Calculated properties

## rhombohedral AlBe6Fe6 (R-3m)
r2SCAN results
theoretical bandgap energy: 0.00 eV